Simulation summary

An In atom (bonded to 5 O; to 6 O without the defect; 2.44 Å from the defect) at an O vacancy holding one H (charge -1; as H on metal; the missing O was bonded to 1 In, 1 Ga and 1 Zn; nearest metals Ga at 1.7 Å, Zn at 1.7 Å, In at 2.4 Å, Ga at 2.6 Å and In at 2.9 Å) in a-InGaZnO4 was studied in DFT (r2SCAN) (remark: not checked against measurements; a learned potential made the glass; it may ionize in a larger cell; metals trap two of the electrons, and in HSE06 such forms are almost never as stable as charge +1; without the cell's charged background, about 0.2 eV higher per unit of positive charge; with the core hole its sign may differ), where its In 1s XPS binding energy shift (initial-state approximation) referenced to the mean of all In sites in the defect-free film equals 0.35 eV and its change in the atom's initial-state In 1s binding energy on introducing the defect equals 0.31 eV.
Within DFT (r2SCAN), an In atom (bonded to 5 O; 3.30 Å from the defect) at an O vacancy holding two H (charge 0; as two H on metals; the missing O was bonded to 1 In, 1 Ga and 2 Zn; nearest metals Zn at 1.9 Å, Zn at 2.0 Å, In at 2.2 Å, Ga at 2.3 Å and Ga at 3.6 Å) in a-In–Ga–Zn–O with cation ratio In:Ga:Zn = 1:4:1 (remark: not checked against measurements; a learned potential made the glass; includes a lasting rearrangement of the glass; with the core hole its sign may differ) is found to have an In 1s XPS binding energy shift (initial-state approximation) referenced to the mean of all In sites in the defect-free film of -0.23 eV and a change in the atom's initial-state In 1s binding energy on introducing the defect of 0.10 eV.
Within DFT (r2SCAN), an In atom (bonded to 5 O; 3.99 Å from the defect) at an O vacancy (charge +2; the missing O was bonded to 3 In and 1 Zn; nearest metals In at 2.3 Å, In at 2.5 Å, In at 2.6 Å, In at 2.8 Å and Zn at 2.9 Å) in amorphous In-Zn oxide (In:Zn = 2:1) (remark: not checked against measurements; a learned potential made the glass; includes a lasting rearrangement of the glass; without the cell's charged background, about 0.2 eV higher per unit of positive charge; with the core hole its sign may differ) is found to have an In 1s XPS binding energy shift (initial-state approximation) referenced to the mean of all In sites in the defect-free film of 0.45 eV and a change in the atom's initial-state In 1s binding energy on introducing the defect of -0.04 eV.
An In atom (bonded to 5 O; to 6 O without the defect; 2.17 Å from the defect) at an O vacancy (charge 0; the missing O was bonded to 3 In and 1 Zn; nearest metals Zn at 1.7 Å, In at 2.0 Å, In at 2.2 Å, In at 2.8 Å and Zn at 3.0 Å) in a-In–Ga–Zn–O with cation ratio In:Ga:Zn = 5:1:3 was studied in DFT (r2SCAN) (remark: not checked against measurements; a learned potential made the glass; it may ionize in a larger cell; with the core hole its sign may differ), where its In 1s XPS binding energy shift (initial-state approximation) referenced to the mean of all In sites in the defect-free film equals -0.14 eV and its change in the atom's initial-state In 1s binding energy on introducing the defect equals 0.27 eV.